Q: What does r²SCAN give for slip by 1/3[1-100] on (0001) in InN (space group P63mc) (in the glide set)?
A: The slip vector length is 2.048 Å.

Q: What does r²SCAN give for glide on (111) with slip vector 1/2[1-10] in PtAl2 (space group No. 225) (slip plane in the smaller of the interplanar spacings, 0.85 Å)?
A: The slip vector length is 4.176 Å.

Q: What does r²SCAN give for glide by [001] on the (110) slip plane of RuTi (space group No. 221)?
A: The slip vector length is 3.066 Å.

Q: What does r²SCAN give for glide on (110) with slip vector 1/2[1-10] in Al (space group No. 225)?
A: The slip vector length is 2.825 Å.

Task: estimate the r²SCAN result for glide on (111) with slip vector 1/6[-1-12] in MgO (space group No. 225).
Answer: slip vector length 1.716 Å

Q: What does r²SCAN give for glide on (111) with slip vector 1/6[11-2] in Ir (space group No. 225) (on the plane adjacent to an intrinsic stacking fault (twinning path))?
A: The slip vector length is 1.570 Å.

Task: estimate the r²SCAN result for slip by 1/6[11-2] on (111) in TiAl (space group P4/mmm) (under 3% tensile strain along the plane's normal, counting the work against that constant stress).
Answer: slip vector length 1.647 Å

Q: What does r²SCAN give for glide on (111) with slip vector 1/2[1-10] in Ge (space group No. 227) (shuffle-set slip, in-plane biaxial strain of +2% (positive = tensile))?
A: The slip vector length is 4.094 Å.

Q: What does r²SCAN give for glide on (111) with slip vector 1/2[1-10] in GaSb (space group No. 216) (shuffle-type slip, 10×10²⁰ h⁺/cm³ of free carriers)?
A: The slip vector length is 4.336 Å.

Task: estimate the r²SCAN result for glide by [100] on the (001) slip plane of CoSi2 (space group No. 225) (cut between adjacent atomic planes with a spacing of 1.33 Å).
Answer: slip vector length 5.316 Å

Q: What does r²SCAN give for slip by 1/2[1-10] on (111) in Si (space group Fd-3m) (in the shuffle set, under 3% compressive strain along the plane's normal, counting the work against that constant stress)?
A: The slip vector length is 3.850 Å.

Q: What does r²SCAN give for glide on (111) with slip vector 1/6[11-2] in Al3Sc (space group No. 221) (slip between atomic layers 2.29 Å apart, 3% compression along the plane normal, energies as enthalpies at fixed normal stress)?
A: The slip vector length is 1.668 Å.

Task: estimate the r²SCAN result for glide by [001] on the (110) slip plane of RuAl (space group No. 221) (ε_xx = ε_yy = −2%, with x and y in the plane).
Answer: slip vector length 2.924 Å

Q: What does r²SCAN give for glide on (111) with slip vector 1/6[11-2] in InAs (space group No. 216) (slip between the narrowly spaced planes (glide set), biaxial in-plane strain of −2%)?
A: The slip vector length is 2.444 Å.

Task: estimate the r²SCAN result for slip by 1/3[-12-10] on (10-11) in Y (space group P63/mmc).
Answer: slip vector length 3.682 Å

Q: What does r²SCAN give for slip by 1/2[110] on (001) in NiSi2 (space group Fm-3m) (between atomic planes 1.35 Å apart)?
A: The slip vector length is 3.809 Å.

Q: What does r²SCAN give for glide on (111) with slip vector 1/2[1-10] in AlAs (space group No. 216) (shuffle-type slip plane)?
A: The slip vector length is 4.016 Å.

Task: estimate the r²SCAN result for glide on (111) with slip vector 1/2[1-10] in ZnSe (space group No. 216) (shuffle-type slip plane).
Answer: slip vector length 4.007 Å

Task: estimate the r²SCAN result for glide on (110) with slip vector 1/2[1-10] in AlSb (space group No. 216).
Answer: slip vector length 4.368 Å

Q: What does r²SCAN give for slip by 1/3[-12-10] on (10-10) in Ti (space group P63/mmc) (under 2% tensile biaxial strain in the plane)?
A: The slip vector length is 2.995 Å.

Task: estimate the r²SCAN result for glide on (111) with slip vector 1/2[1-10] in AlP (space group No. 216) (glide-type plane, not shuffle).
Answer: slip vector length 3.874 Å

Task: estimate the r²SCAN result for glide on (111) with slip vector 1/6[11-2] in Pt (space group No. 225) (on the plane adjacent to an intrinsic stacking fault (twinning path)).
Answer: slip vector length 1.609 Å

Q: What does r²SCAN give for glide by [010] on the (201) slip plane of Cu3Ge (space group No. 59) (1.47 Å separation of the atomic planes across the slip cut, lattice constants a > c > b)?
A: The slip vector length is 4.170 Å.

Task: estimate the r²SCAN result for glide on (0001) with slip vector 1/3[2-1-10] in SiC (space group No. 186) (4H polytype, shuffle set, n = 2×10²⁰ cm⁻³).
Answer: slip vector length 3.078 Å

Q: What does r²SCAN give for glide on (0001) with slip vector 1/3[2-1-10] in BeO (space group No. 186) (shuffle-type slip plane)?
A: The slip vector length is 2.691 Å.

Q: What does r²SCAN give for slip by 1/2[1-11] on (110) in W (space group Im-3m) (under 2% compressive biaxial strain in the plane)?
A: The slip vector length is 2.690 Å.

Q: What does r²SCAN give for glide on (111) with slip vector 1/6[11-2] in ZnTe (space group No. 216) (glide set, 3% compressive strain normal to the slip plane, including the work done against the constant normal stress)?
A: The slip vector length is 2.496 Å.

Task: estimate the r²SCAN result for glide on (001) with slip vector 1/2[110] in GaP (space group No. 216) (cut between adjacent atomic planes with a spacing of 1.36 Å).
Answer: slip vector length 3.855 Å

Q: What does r²SCAN give for glide by [100] on the (010) slip plane of PtGe (space group No. 62) (1.86 Å gap between the atomic planes sheared past each other, unit cell with b < a < c)?
A: The slip vector length is 5.773 Å.

Q: What does r²SCAN give for glide on (110) with slip vector 1/2[1-11] in NiGa (space group No. 221)?
A: The slip vector length is 2.492 Å.

Task: estimate the r²SCAN result for glide on (111) with slip vector 1/2[1-10] in C (space group No. 227) (shuffle-set slip, in-plane biaxial strain of −2% (negative = compressive)).
Answer: slip vector length 2.467 Å

Task: estimate the r²SCAN result for glide on (111) with slip vector 1/6[11-2] in Cu (space group No. 225) (normal strain of −3% across the plane (negative = compressive), σ_⊥ held at the resulting value and its work included).
Answer: slip vector length 1.460 Å